Simulation summary

Mo substituting for Co at the coincidence interface of Si-terminated CoSi2(111) with Ta-terminated WC-type TaN(0001), one solute atom per 0.86 nm², matched at 7:12 surface cells, rotated by 10.9°, TaN strained by -2.2% and -2.2% by RPBE (remark: the same calculation in r2SCAN missed its lab check; an idealized interface, with no sites tried inside the TaN; the conductor would break within itself first) → Rice-Wang change in the work of separation per solute atom (negative if embrittling) (solute on the TaN fracture surface) 2.07 eV
amorphous-phase TiO2, reaction Ti-O + CH3OH → Ti-OCH3 + H-O of one molecule with one Ti-O bond, bond with min. ETS among those tested by rev-vdW-DF2 on r2SCAN+rVV10 geometries (remark: barely checked against measurements; a learned potential made the glass; probably about 0.2 eV too low, to judge by coupled cluster on molecules; the search is unsure in glasses with a metal; the molecule may have easier ways to react; the attacked bond doesn't fully break) → activation barrier (from the molecule's lowest state beside the bond) 0.19 eV
non-crystalline In-Ga oxide of metal composition In:Ga = 1:1, In atom (bonded to 5 O; to 6 O without the defect; 3.77 Å from the defect) at an O vacancy with one H 3.3 Å away (charge -1; as H on metal; the missing O was bonded to 1 In and 2 Ga; the metals nearest to the vacant site are In at 1.5 Å, Ga at 1.7 Å, Ga at 2.7 Å, Ga at 3.5 Å and In at 3.7 Å) by LAK on r2SCAN geometries (remark: such values missed their lab check, which had only other elements; a learned potential made the glass; metals trap two of the electrons, and in HSE06 such forms are almost never as stable as charge +1; the sign means little, as η is near 1) → quadrupole coupling C_Q of ¹¹⁵In -230 MHz
interstitial O near the interface of SiO2 on Si3N4, 5.8 Å into the amorphous SiO2 from interface 1, bonded to 1 O + 1 Si at charge 0, bonded to 2 Si at charge -2 by r²SCAN (remark: one site in one model; the defect moves or rebonds away from this site; its depth differs with its charge; the same calculation in HSE06 missed its lab check) → effective correlation energy U (charge -1) -1.64 eV
bare tetragonal SrTiO3(001), SrO-ended, ordered monolayer of the amine C6H7N (R-NH2 → RNH2*, R = phenyl), 3.3 molecules/nm², 1 per cell by rev-vdW-DF2 → mean number of bonds to the surface 2 per molecule, bond length from the molecule's N to the surface's Sr 2.82 Å, bond length from the molecule's C to the surface's Sr 3.25 Å
a-InGaZnO (In:Ga:Zn = 2:3:1), In atom (with a share of the trapped electrons; neighbours O at 2.13, 2.15, 2.18 and 2.20 Å; nearest metal In at 2.77 Å; 2.04 Å from the defect) at an O vacancy with one H 2.6 Å away (charge -1; as H on metal; the missing O was bonded to 3 In; the metals nearest to the vacant site are In at 1.5 Å, In at 2.0 Å, In at 2.3 Å, Ga at 3.1 Å and Zn at 3.2 Å) by LAK ΔSCF on r2SCAN geometries (remark: not checked against measurements; a learned potential made the glass; metals trap two of the electrons, and in HSE06 such forms are almost never as stable as charge +1; without the cell's charged background, about 0.2 eV higher per unit of positive charge) → core-level In 3d binding-energy shift (relative to its element's mean in the defect-free film) -0.52 eV
rock-salt PbSe (No. 225), substitutional C on the Se site, each chemical potential set to the energy per atom of the pure element by r2SCAN+rVV10 with HSE06 band edges (remark: not checked against measurements) → formation energy with Fermi level in mid gap 5.47 eV, most stable charge with Fermi level in mid gap -2 e
InN(0001) surface with spectator H adatoms away from the reaction site, reaction N2H4(g) + CH3* → N2H3* + CH4(g) (exchange with a surface group; the molecule's H atom bonds to the surface group's C atom, and the rest of the molecule stays on the surface) at a surface In atom, H-covered to 0.75 monolayer, next to an H-covered In, 1.30 nm² periodic surface cell by r2SCAN+rVV10 (remark: its electronic state is in doubt) → zero-point correction to the reaction energy (from the separated reactants to the separated products) -0.05 eV
Al substituting for Si at the coincidence interface of Pnma NiSi(010) with Ta-terminated WC-type TaN(0001), one solute atom per 1.42 nm², matched at 5:19 surface cells, rotated by 7.4°, TaN strained by 3.5% and -3% by RPBE (remark: the same calculation in r2SCAN missed its lab check; an idealized interface, with no sites tried inside the TaN; the conductor would break within itself first) → Rice-Wang change in the work of separation per solute atom (negative if embrittling) (solute on the NiSi fracture surface) -0.34 eV
monoclinic HfO2(001) between Ti3AlC(001) electrodes, C atom (bonded to 5 Ti at 2.01 to 2.13 Å; 2.1 Å from the defect's centre; 2.0 Å into the electrode from the electrode's outer plane) at a Ti vacancy (in the electrode's outer plane) in a stack by r²SCAN (remark: one small model of the interface; atoms move off their sites; the stack's own moments are left out) → Bader charge of C (ground state) -2.06 e
tetragonal ZrO2:S (P42/nmc), 3.12% anion-site substitution, Zr32O62S2 periodic cell, no epitaxial constraint, relaxed lattice by HSE06 on r2SCAN+rVV10 geometries (remark: the same calculation in r2SCAN+rVV10 missed its lab check; the tetragonal cell is distorted, and is tetragonal only on average) → energy relative to the polar Pca21 phase 33.1 meV per formula unit
the reaction Ir(CH2CHCHCH2)(Cp)* + O* → Ir(CH2CHCHCH2)* + cyclo[CH(O)CHCHCHCH]* on Ir(111) precovered with 7.4 O per nm², 1.61 nm² cell by r2SCAN+rVV10//rev-vdW-DF2 (remark: the same calculation in rev-vdW-DF2 missed its lab check on clean surfaces' barriers; the barrier may be too high, as the path starts above the reactants' lowest state; the path may rise further; only an estimate, as no saddle converged) → activation barrier from the separately adsorbed reactants 2.53 eV
solute Ni at the Σ11 (113) [1-10] symmetric tilt boundary of a bcc Mo bicrystal, Mo-site substitution, solute areal density 3.04 nm⁻² by r2SCAN + Landauer transport (remark: this method missed its lab check on pure metals' clean boundaries; may not be converged) → specific resistance added to the clean boundary's 0.194 fΩ m², specific resistance 1.05 fΩ m², mean electron reflection probability 56.2 %, Landauer conductance per area 0.5345 ×10¹⁵ S/m²
monoclinic HfO2, In–Al defect pair (In_Hf–Al_Hf), charge -1, spin 1/2, about C1 symmetry, nucleus: Hf with 7 O at 2.07 to 2.21 Å, 3.13 Å from the atom with the most spin by HSE (remark: this charge is never the stable one; the isotropic part lacks core polarization) → principal ¹⁷⁷Hf hyperfine value (smallest in size) -7.19 MHz, principal ¹⁷⁷Hf hyperfine value (middle in size) -7.45 MHz, principal ¹⁷⁷Hf hyperfine value (largest in size) -8.27 MHz
AlH2(CH3)* dissociation to AlH(CH3)* + H* on the RuAl(110) surface exposing both Al and Ru by optB88-vdW//rev-vdW-DF2 (remark: the same calculation in rev-vdW-DF2 missed its lab check; a bond is so stretched that an adsorbate may be little more than its pieces) → activation barrier from the adsorbed reactant 0.03 eV
bare α-quartz SiO2(0001), closed by siloxane bridges, reaction Sn(NMe2)4 → Sn(NMe2)3* + NMe2* (dissociative adsorption), surface cell area 1.44 nm² by RPBE//r2SCAN+rVV10 (remark: r2SCAN+rVV10 missed its lab check on barriers; may be largely strain) → activation barrier (from the adsorbed state) 4.01 eV, transition-state energy (relative to the separated reactants) 4.70 eV, overall barrier (largest rise from any state to a later one) 4.70 eV
β-Si3N4 (P63/m), Pd on Si's site, charge -3, spin 1/2, about C1 symmetry, nucleus: N with 3 Si at 1.68 to 2.12 Å and 1 Pd at 2.06 Å, 2.06 Å from the atom with the most spin by HSE → isotropic ¹⁴N hyperfine coupling a 0.99 MHz, axial ¹⁴N hyperfine coupling b (A∥ = a + 2b) 2.12 MHz, quadrupole coupling eQVzz/h of ¹⁴N 1.12 MHz, field-gradient asymmetry η 0.52, net spin on the atom (in its Voronoi cell) 0.029 electrons, net s spin on the atom (in its PAW sphere) 0.001 electrons
InAlP2:C (space group P-4m2) with C substituting 1.56% of P, [C_P] = 3.4×10²⁰ cm⁻³, ordered alloy supercell, periodic charge-neutral doping, pristine r2SCAN lattice constants, SOC not included by TASK on r2SCAN geometries (remark: not checked against measurements) → Fermi level below the valence band edge (undoped host with as many holes in rigid bands) 0.155 eV, density of states at the Fermi level (undoped host with as many holes in rigid bands) 4.1e+21 per eV per cm³
second intermediate state on the reaction path for Si–O bond rupture by HF in water-solvated SiF3-OSiH3 (cluster model for SiO2), 1 further explicit water, etchant at 1 mol/L, associative path; at this point: adduct by B3LYP-D4/C-PCM (remark: a structure keeps a stray imaginary mode) → Si-O distance (bond to the leaving group) 1.853 Å
a-InGaZnO (In:Ga:Zn = 2:1:2), Ga atom (bonded to 5 O; 3.19 Å from the defect) at interstitial H (charge -1; as a hydroxyl; nearest metals Ga at 2.3 Å, Ga at 2.5 Å, Ga at 2.6 Å, Zn at 2.6 Å and In at 2.6 Å) by r²SCAN (remark: not checked against measurements; a learned potential made the glass; metals trap two of the electrons, and in HSE06 such forms are almost never as stable as charge +1; includes a lasting rearrangement of the glass; without the cell's charged background, about 0.2 eV higher per unit of positive charge; with the core hole its sign may differ) → initial-state Ga 1s binding-energy shift (relative to its element's mean in the defect-free film) -0.18 eV, initial-state Ga 1s binding-energy shift (relative to the same atom without the defect) -0.11 eV
uncovered (0001) face of cobalt, surface Co atom (bonded to 9 Co, and to O and C of the adsorbate; 0.1 Å above the adsorbate-free surface's top heavy atom) beside the adsorbed product of the step W(CO)5* → W(CO)4* + CO* (earlier: W(CO)6 dissociates at its bond to CO), coverage = 1.19/nm2 by r2SCAN on r2SCAN+rVV10 geometries (remark: the product may have lower forms) → Bader charge of Co (ground state) 0.18 e, Bader charge of Co (with the core hole, counting its charge) 0.06 e, local spin moment of Co (ground state) 1.85 μB, local spin moment of Co (with the core hole) 0.53 μB
NiSi2 (Fm-3m), Co on Ni's site near Ni on Si's site by PBEsol + defect scattering theory (remark: not checked against measurements; the real crystal may never be dilute in its defects; probably only metastable against splitting into two defects) → residual resistivity in the dilute limit 15.9 μΩ cm per at.%
bilayer of BiTeCl (Te-Bi-Cl from the bottom) in AbC AbC stacking, stacking sequence read from the bottom up, capital letters denote anions by HSE06 on r2SCAN+rVV10 geometries (remark: not checked against measurements) → valence band maximum relative to the vacuum above (at 0.28 of the way from Γ to K) -7.373 eV, share of the valence band maximum on layer 1 from the bottom 3 %, share of the valence band maximum on layer 2 from the bottom 97 %, conduction band minimum relative to the vacuum above (at Γ) -5.927 eV, share of the conduction band minimum on layer 1 from the bottom 95 %, share of the conduction band minimum on layer 2 from the bottom 5 %
BPSG oxide with atomic ratios B/Si = 3/14 and P/Si = 2/14 (simulation cell Si28B6P4O75), reaction Si-O + HBr → Si-Br + H-O of one molecule with one Si-O bond, in the pre-reactive complex for attack at Si in 4-fold O coordination, at a typical 1.61 Å bond to a leaving O that links 2 Si at an angle of 150° by r2SCAN+rVV10 (remark: the glass is a bond-switching model) → Bader charge of the attacked Si 3.27 e, Bader charge of the leaving O -1.63 e, Bader charge of the molecule's Br -0.17 e, Bader charge of the transferred H 0.18 e